Computed values

Q: What does DFT-PBEsol give for In2NP (R3m)?
A: The lowest optical phonon at the zone centre (negative if imaginary) is 39.74 cm⁻¹.

Task: estimate the DFT-PBEsol result for Si7C (I-42m).
Answer: bulk modulus 114 GPa